transition-state theory on ωB97M-V//r²SCAN+rVV10 predicts that the reaction O-H* + O-SnCl3* → (O)2SnCl2* + HCl (later ligand exchange; following O-H* + SnCl4 → O-SnCl3* + HCl; the grafted Sn is bonded to one O and one OH of the surface) on amorphous SiO2 with 4.1 OH per nm² (1.45 nm² cell) (remark: r2SCAN+rVV10 missed its lab check on barriers; one patch of a glass that a learned potential made) has a log10 of the rate constant of crossing the barrier in s⁻¹ (100 °C) of -0.6, a log10 of the rate constant of crossing the barrier in s⁻¹ (200 °C) of 2.1, a log10 of the rate constant of crossing the barrier in s⁻¹ (300 °C) of 3.9 and a log10 of the rate constant of crossing the barrier in s⁻¹ (400 °C) of 5.1.